According to r2SCAN+rVV10 on rescaled r2SCAN geometries, C trapped at a vacancy in Au (Fm-3m) (remark: not checked against measurements) has a log10 of the vacancies per host atom needed to trap half of the C (100 °C) of -3.4, a log10 of the vacancies per host atom needed to trap half of the C (400 °C) of -2.2 and a log10 of the vacancies per host atom needed to trap half of the C (800 °C) of -1.6.